vacant O site near the boundary between non-crystalline Al2O3 and non-crystalline In3GaZn2O8, distance to interface 1 = 1.2 Å, in a-Al2O3, Al coordination number 3 by r²SCAN (remark: one site in one model; one charge is only metastable; the same calculation in HSE06 missed its lab check) → (+1/0) charge transition level above the VBM of amorphous In3GaZn2O8 2.13 eV
indium-vacancy–hydrogen complex near the interface of an amorphous HfO2 film on amorphous In3GaZn2O8, 3.2 Å from interface 1 on the amorphous In3GaZn2O8 side by HSE06 (remark: one site in one model; the glass itself may hold the carrier; includes a wider rearrangement of the stack; this method missed its lab check) → (+2/+1) charge transition level above the VBM of amorphous In3GaZn2O8 0.71 eV, (+1/0) charge transition level above the VBM of amorphous In3GaZn2O8 0.76 eV